Simulation summary

formula & system & theory & remark & result \\
\hline
isolated slab with 6 metal-atom layers built from bulk ferroelectric Pca21 ZrO$_{2}$ in the (010) orientation & polar axis c, bare 2×1 supercell (54 Å²), 1 Sr_Zr and 1 V_O in the middle layers & r2SCAN+rVV10 & not checked against measurements; includes a rearrangement of a face & solution energy relative to rock-salt SrO and monoclinic ZrO$_{2}$ -0.214 eV per Sr; magnitude of the doping-induced change in the vacuum-level step 1.19 eV \\
6-cation-layer (0001) free-standing slab of La$_{2}$O$_{3}$ in the hexagonal P-3m1 phase & Miller indices for a 3.9 × 3.9 × 6.1 Å cell, 2×2 supercell, unpassivated, 2 Sr_La + 1 V_O per 53 Å² cell, dopants in the central layers & r2SCAN+rVV10 & not checked against measurements & solution energy (taking up rock-salt SrO and giving off hexagonal La2O3) 0.697 eV per Sr; magnitude of the doping-induced change in the vacuum-level step 0.22 eV \\